Calculated properties

When an inhibitor layer of hexanethiol (bound by HexSH → C6H13S* + ½ H2) on clean Mo(110) (slab cell with a surface area of 1.54 nm²) is calculated with RPBE//r2SCAN+rVV10 (remark: r2SCAN+rVV10 missed its lab check on layers' densities and losses), the θ_sat, until sites run out or further molecules gain over 2.0 eV less than the first is 5.9 molecules per nm².

We ran r2SCAN+rVV10 on an inhibitor layer of (tert-butyl)(dimethylamino)dimethylsilane (bound by SiMe2(tBu)(NMe2) → SiC8H20N* + ½ H2) on clean W(110) (slab cell with a surface area of 1.48 nm²) (remark: this method missed its lab check on layers' densities and losses; its electronic state is in doubt) and found that its θ_sat, until sites run out or further molecules gain over 0.9 eV less than the first is 2.0 molecules per nm².

We ran rev-vdW-DF2//r2SCAN+rVV10 on an inhibitor layer of dichlorodimethylsilane (bound by SiMe2Cl2 → SiC2H6Cl* + Cl*) on clean Cu(111) (slab cell with a surface area of 1.48 nm²) (remark: r2SCAN+rVV10 missed its lab check on layers' densities and losses; this layer may not form) and found that its θ_sat, until sites run out or further molecules gain over 0.5 eV less than the first is 2.0 molecules per nm².

We ran rev-vdW-DF2//r2SCAN+rVV10 on an inhibitor layer of FC6H4NH2 (bound by FC6H4NH2 + OH* → C6H5NF* + H2O) on non-crystalline HfO2 with 6.7 surface OH groups per square nanometer (slab cell with a surface area of 1.19 nm²) (remark: r2SCAN+rVV10 missed its lab check on layers' densities and losses; one patch of a glass that a learned potential made) and found that its θ_sat, until sites run out or further molecules gain over 0.5 eV less than the first is 4.2 molecules per nm².

When an inhibitor layer of phenol (bound by phenol → C6H5O* + ½ H2) on bare TiN(100) (1.78 nm² cell) is calculated with RPBE//r2SCAN+rVV10 (remark: r2SCAN+rVV10 missed its lab check on layers' densities and losses; its electronic state is in doubt), the θ_sat, until sites run out or further molecules gain over 1.3 eV less than the first is 5.0 molecules per nm².

We ran r2SCAN+rVV10 on an inhibitor layer of imidazole (bound by imidazole → C3H3N2* + ½ H2) on clean Ru(0001) (slab cell with a surface area of 1.57 nm²) (remark: this method missed its lab check on layers' densities and losses; this form may be reached only by further steps) and found that its θ_sat, until sites run out or further molecules gain over 1.5 eV less than the first is 4.4 molecules per nm².

We ran optB88-vdW//r2SCAN+rVV10 on an inhibitor layer of aniline (bound by aniline → C6H6N* + ½ H2) on bare Rh(111) (0.99 nm² cell) (remark: r2SCAN+rVV10 missed its lab check on layers' densities and losses; its electronic state is in doubt) and found that its θ_sat, until sites run out or further molecules gain over 2.0 eV less than the first is 4.0 molecules per nm².